First-principles data

- Y4Al5Zn [No. 38]: r2SCAN lattice constant a 4.473 Å, unit cell dimension b 3.672 Å, lattice constant c 27.17 Å, calculated density 4.137 g/cc, nearest-neighbor distance averaged over all atoms 2.800 Å, smallest first-neighbour distance of aluminum 2.536 Å
- C14H30Cl2N4O8 [P1], at 1 GPa: r²SCAN+D3(BJ) (remark: doubtful: the cell isn't fully relaxed) min. optical phonon freq. at Γ (imag. as negative) 39.40 1/cm